## bare (100)-oriented TiN surface, one impact of a neutral 25 eV F atom, incident along the normal, aimed at a point 0.1 Å from the highest Ti atom, on a line that passes 0.10 Å from Ti 0.2 Å below the top and 0.10 Å from N 2.2 Å below the top, slab at 0 K, depths below the host's highest atom, negative above it
r2SCAN molecular dynamics results
remark: one trajectory, not a mean
kinetic energy of the projectile (at 0.5 fs): 27.94 eV
kinetic energy of the projectile (at 4.2 fs): 28.97 eV
kinetic energy of the projectile (at 7.9 fs): 29.66 eV
kinetic energy of the projectile (at 12.5 fs): 6.94 eV
kinetic energy of the projectile (at 13.3 fs): 1.84 eV
kinetic energy of the projectile (at 21.5 fs): 9.48 eV

## Si(111), with one CH3 on each top Si atom, one impact of a neutral 25 eV Ar atom, incident along the normal, on a line that passes 1.03 Å from H 2.3 Å above the top and 1.30 Å from H 2.3 Å above the top, slab at 0 K, depths below the host's highest atom, negative above it
r2SCAN molecular dynamics results
remark: one trajectory, not a mean
kinetic energy of the projectile (at 416.4 fs): 0.09 eV

## low-cristobalite SiO2(101) carrying 4.9 non-geminal silanols per nm², with 2.5 HCl per nm² added, one impact of a neutral 50 eV Ar atom, incident along the normal, on a line that passes 1.64 Å from O 0.3 Å below the top and 1.97 Å from H at the top, slab at 0 K, depths below the host's highest atom, negative above it
r2SCAN molecular dynamics results
remark: one trajectory, not a mean
kinetic energy of the projectile (at 0.8 fs): 50.01 eV
kinetic energy of the projectile (at 5 fs): 49.98 eV
kinetic energy of the projectile (at 9.2 fs): 49.92 eV
kinetic energy of the projectile (at 13.4 fs): 49.82 eV
kinetic energy of the projectile (at 17.6 fs): 49.30 eV
kinetic energy of the projectile (at 21.8 fs): 47.33 eV

## hydroxylated monoclinic HfO2(-111), with 2.3 terminal OH and 2.3 bridging OH per nm², after 4.6 exchanges per nm² of OH for F, one impact of a neutral 25 eV Ar atom, incident along the normal, on a line that passes 1.81 Å from O 0.2 Å below the top and 0.91 Å from O 1.0 Å below the top, slab at 0 K, depths below the host's highest atom, negative above it
r2SCAN molecular dynamics results
remark: one trajectory, not a mean
kinetic energy of the projectile (at 45.9 fs): 4.60 eV
kinetic energy of the projectile (at 87.1 fs): 2.72 eV
kinetic energy of the projectile (at 120 fs): 3.58 eV
kinetic energy of the projectile (at 135 fs): 3.62 eV
kinetic energy of the projectile (at 165 fs): 3.61 eV